Crystal & Space group & Case & Method & Remark & Result \\
\hline
beta-silicon nitride & P6₃/m & chromium-for-silicon substitution, charge 0, spin 1, about Cs symmetry, nucleus: Si with 4 N at 1.73 to 1.74 Å, 3.12 Å from the atom with the most spin, mean of 2 alike & r2SCAN on HSE06 geometries & - & site spin magnetisation (Voronoi-cell integration) 0.008 electrons \\
cubic gallium(III) phosphide & - & missing gallium atom, charge -1, spin 1, about C3v symmetry, nucleus: P with 4 Ga at 2.36 to 2.39 Å, 3.91 Å from the atom with the most spin, mean of 6 alike & PBEsol on HSE06 geometries & - & site spin magnetisation (Voronoi-cell integration) 0.042 electrons \\
4H-silicon carbide & P6₃mc & missing carbon atom, 4H polytype, charge +1, spin 1/2, on the quasi-cubic site of C, about Cs symmetry, nucleus: C with 4 Si at 1.86 to 1.89 Å, 4.87 Å from the atom with the most spin, mean of 4 alike & r2SCAN on HSE06 geometries & - & site spin magnetisation (Voronoi-cell integration) 0.027 electrons \\
diamond cubic Si & Fd-3m & interstitial Ta, charge 0, spin 1/2, about C3v symmetry, nucleus: Ta with 10 Si at 2.45 to 2.81 Å, part of the defect and with the most spin & PBEsol on HSE06 geometries & sensitive to the k-mesh & site spin magnetisation (Voronoi-cell integration) 0.187 electrons \\
monoclinic HfO2 & P21/c & N on O's site next to a vacancy of O, charge 0, spin 1/2, on the O site with 4 Hf at a mean 2.20 Å and the O site with 3 Hf at a mean 2.08 Å, about C1 symmetry, nucleus: Hf with 6 O at 2.06 to 2.25 Å and 1 N at 2.19 Å, 6.16 Å from the atom with the most spin & DD-PBE0 on HSE06 geometries & - & site spin magnetisation (Voronoi-cell integration) 0.008 electrons \\
Si₂N₂O (disilicon dinitride oxide) & Cmc2₁ & phosphorus-for-silicon substitution, charge 0, spin 1/2, about C1 symmetry, nucleus: Si with 1 O at 1.65 Å and 3 N at 1.72 to 1.73 Å, 3.02 Å from the atom with the most spin & r2SCAN on HSE06 geometries & this charge is never the stable one & site spin magnetisation (Voronoi-cell integration) 0.004 electrons \\
anatase titania & I4₁/amd & iron-for-titanium substitution, charge +1, spin 3/2, about D2d symmetry, nucleus: Fe with 6 O at 1.85 to 1.86 Å, part of the defect and with the most spin & PBEsol on HSE06 geometries & a lower, rearranged state exists & site spin magnetisation (Voronoi-cell integration) 2.280 electrons \\
zircon-type hafnium orthosilicate & - & missing hafnium atom, charge -1, spin 1/2, about C1 symmetry, nucleus: Si with 4 O at 1.58 to 1.66 Å, 3.24 Å from the atom with the most spin & PBEsol on HSE06 geometries & this charge is never the stable one & site spin magnetisation (Voronoi-cell integration) -0.001 electrons \\
rutile stannic oxide & - & gallium-for-tin substitution, charge 0, spin 1/2, about C2v symmetry, nucleus: Sn with 6 O at 2.05 to 2.09 Å, 3.72 Å from the atom with the most spin, mean of 2 alike & HSE06 & - & site spin magnetisation (Voronoi-cell integration) 0.000 electrons \\
alpha-quartz silicon dioxide & P3₂21 & aluminum–fluorine complex (Al_Si–Fᵢ), charge +1, spin 1/2, about C1 symmetry, nucleus: F with 1 O at 1.41 Å, part of the defect, 2.98 Å from the atom with the most spin & r2SCAN on HSE06 geometries & a lower, rearranged state exists; HSE06, which gave the structure, may spread the hole too far & site spin magnetisation (Voronoi-cell integration) -0.001 electrons \\
cubic yttria & Ia3̄ & vacancy–vacancy complex (V_O–V_O), charge +1, spin 1/2, about C2 symmetry, nucleus: Y with 5 O at 2.18 to 2.30 Å, 3.62 Å from the atom with the most spin, mean of 2 alike & DD-PBE0 on HSE06 geometries & - & site spin magnetisation (Voronoi-cell integration) 0.132 electrons \\
zinc blende gallium(III) arsenide & F4̄3m & missing arsenic atom, charge +2, spin 1/2, about C3v symmetry, nucleus: Ga with 4 As at 2.45 to 2.48 Å, 3.82 Å from the atom with the most spin, mean of 3 alike & HSE06 & this charge is never the stable one & site spin magnetisation (Voronoi-cell integration) 0.007 electrons; integrated s spin density inside the atomic PAW sphere 0.001 electrons; PAW-sphere p spin population of the atom 0.003 electrons; N_d↑ − N_d↓ in the atom's PAW sphere 0.001 electrons \\
zinc blende Si₀.₅Ge₀.₅ & F4̄3m & iron in an interstitial position, an ordered alloy, charge 0, spin 1, about Td symmetry, nucleus: Si with 4 Ge at 2.40 to 2.42 Å and 1 Fe at 2.42 Å, 2.42 Å from the atom with the most spin, mean of 4 alike & PBEsol on HSE06 geometries & - & site spin magnetisation (Voronoi-cell integration) 0.027 electrons \\
ordered Hf₀.₅Zr₀.₅O₂ & Pc & silicon-for-hafnium substitution, polar orthorhombic phase, Hf and Zr in alternate (001) planes, charge +1, spin 1/2, about C1 symmetry, nucleus: Si with 4 O at 1.62 to 1.70 Å and 1 Zr at 2.94 Å, part of the defect, 3.3 Å from the atom with the most spin & HSE06 & - & site spin magnetisation (Voronoi-cell integration) -0.001 electrons \\